formula  symmetry  system  theory  lowest q = 0 optical phonon frequency ν_opt (minus sign if imaginary) [1/cm]
CuPd2Sn  Fm-3m  on the lattice of HfPd2Sn  PET-OMat-S (machine-learned potential)  63.43
VS  Pnma  +1% biaxial strain in the (001) plane, other dimensions held  r2SCAN meta-GGA  90.22
orthorhombic YCaC4  Cmmm  -  HSE06 hybrid DFT  100.6
trigonal Pt2LaMgP2  P-3m1  -  N12  66.43